Simulation summary

Sr2FeH5 [I4/mmm] by r2SCAN => net magnetization 0.00 μB per atom
Al2BaSe4 [I422] by r2SCAN => net magnetization 0.00 μB per atom